formula  symmetry  theory  remark  energy of mixing from TlOCl and GaOCl in the Pmmn structure [meV/atom]
orthorhombic Cl4Ga3O4Tl  #42  SCAN+rVV10  doubtful: the cell and its end members may not have kept one structure  35.28